Computed values

ωB97M-V//r²SCAN+rVV10 run on a-TiO2 with a surface OH coverage of 4.1 per nm², reaction BuSH → SBu* + H* (by S-H scission; BuSH = butanethiol), 1.46 nm² supercell (remark: r2SCAN+rVV10 missed its lab check on barriers; one patch of a glass that a learned potential made) finished: activation barrier (from the adsorbed state) = 0.49 eV, transition-state energy (relative to the separated reactants) = -0.63 eV
r2SCAN run on α-quartz SiO2 (space group P3221), Sc on Si's site, net spin 1 μB at charge 0 and 0 μB at charge -1 (remark: such energies were too low in their lab check) finished: vertical emission energy if radiative (electron capture at charge 0) = 5.11 eV, vertical photoionization energy (electron release from charge -1) = 6.28 eV, vertical emission energy if radiative (hole capture at charge -1) = 0.32 eV, vertical photoionization energy (hole release from charge 0) = 1.49 eV
DD-RSH-CAM run on monoclinic ZrO2 (space group P21/c), S on O's site, on the 4e site with 3 Zr + 1 O neighbours at a mean 2.21 Å finished: distance from the S atom to its nearest neighbour, O (charge +6) = 1.49 Å, displacement of the S atom from the lattice site (charge +6) = 1.30 Å, distance from the S atom to its nearest neighbour, O (charge +4) = 1.55 Å, displacement of the S atom from the lattice site (charge +4) = 0.98 Å, distance from the S atom to its nearest neighbour, O (charge +2) = 1.66 Å, displacement of the S atom from the lattice site (charge +2) = 1.42 Å
HSE06//r²SCAN+rVV10 run on Si0.5Ge0.5(100), with OH on each dimer's Si and H on its Ge, on alternate sides of the row, after replacing 2.4 OH per nm² by F, reaction OH(surface) + 1/2 F2(g) → F(surface) + 1/2 O2(g) + 1/2 H2(g), 1.23 nm² surface cell (remark: r2SCAN+rVV10 missed its lab check on metals; one random arrangement of the alloy) finished: mean reaction energy (from zero up to this coverage) = -0.70 eV
rev-vdW-DF2 run on CH2C(C)CH* fragmentation step giving CH2CC* + CH* on an Ru(0001) slab (remark: this method missed its lab check) finished: activation barrier from the adsorbed reactant = 0.80 eV
RPBE//rev-vdW-DF2 run on CH3F(a) → CH3(a) + F(a) on the Si-terminated (112) face of the tetragonal polymorph of MoSi2 (remark: a structure isn't fully relaxed) finished: activation barrier from the adsorbed reactant = 0.60 eV, energy of the transition state relative to the gas-phase reactant = 0.67 eV
r2SCAN run on amorphous InGaZnO4 quenched at 3 K/ps, Zn atom (bonded to 5 O; to 4 O without the defect; 3.83 Å from the defect) at interstitial H (charge +1; as a hydroxyl; nearest metals Zn at 2.4 Å, Zn at 2.4 Å, In at 2.6 Å, Zn at 2.7 Å and In at 2.9 Å) (remark: not checked against measurements; a learned potential made the glass; without the cell's charged background, about 0.2 eV higher per unit of positive charge; with the core hole its sign may differ) finished: initial-state Zn 1s binding-energy shift (relative to its element's mean in the defect-free film) = -0.12 eV, initial-state Zn 1s binding-energy shift (relative to the same atom without the defect) = -0.04 eV
PBEsol run on Si-site As at the commensurate WSi2(110)/TaN(0001) heterointerface, with tetragonal WSi2 and Ta-terminated TaN of WC type, solute coverage 1 atom per 0.71 nm², 4:9 coincidence cell, 0.2° rotation, TaN strained 3.1% and 2.3% (remark: not checked against measurements; an idealized interface, with no sites tried inside the TaN) finished: segregation energy from a substitutional site in bulk WSi2 (negative if bound) (most stable site) = -0.44 eV
ωB97M-V//ωB97X-D3(BJ) run on gaseous CrO2Br⁺, singlet, cation of: bromodioxochromium (remark: a ground state's spin is unsure) finished: electronic energy of the triplet relative to the singlet = -0.12 eV
PBEsol on rescaled r²SCAN geometries run on cubic Mo (space group #229) (remark: not checked against measurements) finished: bulk ballistic conductance per area at 300 K (along [1-21]) = 1.28 ×10¹⁵ S/m²
detailed balance with unit sticking on r²SCAN+rVV10//rev-vdW-DF2 run on NH3 on the mixed aluminum/iridium-terminated IrAl (110) surface (remark: the same calculation in rev-vdW-DF2 missed its lab check on binding energies) finished: log10 of the desorption rate constant in s⁻¹ (200 °C) = 4.8, log10 of the desorption rate constant in s⁻¹ (300 °C) = 6.6, log10 of the desorption rate constant in s⁻¹ (400 °C) = 7.8
HSE06 on r²SCAN geometries run on am-In2O3, O atom (bonded to 3 In at 2.02 to 2.17 Å), pristine, quenched model 2 (remark: such values missed their lab check; a learned potential made the glass; the sign means little, as η is near 1) finished: quadrupole coupling C_Q of ¹⁷O = 4.59 MHz
optB86b-vdW on r²SCAN geometries run on RuAl (space group Pm-3m), W on Ru's site (remark: not checked against measurements) finished: solution energy (against bulk W and bulk Ru) = 1.40 eV
harmonic transition-state theory on rev-vdW-DF2 run on bond-breaking step that turns adsorbed SiCl2CH2CHCH2 into adsorbed SiClCH2CHCH2 plus chlorine adatom on Co/Si-terminated CoSi(100) (remark: this method missed its lab check on barriers) finished: log10 of the forward rate constant in s⁻¹ (200 °C) = 9.7, log10 of the forward rate constant in s⁻¹ (300 °C) = 10.2, log10 of the forward rate constant in s⁻¹ (400 °C) = 10.5, log10 of the backward rate constant in s⁻¹ (300 °C, per site at unit coverages) = 10.1
ωB97M-V/SMD//B3LYP-D4 with no outer waters run on the aqueous conversion of [Bi(C2H8N2)(H2O)5]³⁺ (distorted pentagonal bipyramidal, singlet, ligand bound by 2 amine N) to [Bi(C2H8N2)(H2O)4]³⁺ (octahedral, singlet, ligand bound by 2 amine N), balanced by liquid water; ligand, in any protonation state: ethylenediamine (remark: not checked against measurements) finished: standard Gibbs energy change at 25 °C = 4.8 kJ/mol
r²SCAN+rVV10 run on tetragonal (P42/nmc) phase of Hf0.25Zr0.75O2 doped with Ca on 3.12% of cation sites, with 1.56% of the O sites vacant for charge compensation, fully relaxed, single Zr24Hf7CaO63 SQS finished: density = 6.951 g/cm³, effective polar phonon frequency = 200 cm-1